Calculated properties

GaIn2BNP3 (P1, No. 1), (010) in-plane biaxial strain of +1%; HSE; calculated Eg (direct) 0.780 eV; elastic strain energy 2.145 meV atom⁻¹; half-trace of the in-plane stress tensor (compression negative) 2.019 GPa
GaHgMn4C2 (P-6m2, No. 187), FM spin arrangement; GGA-PBEsol; ΔEf -0.1 eV/atom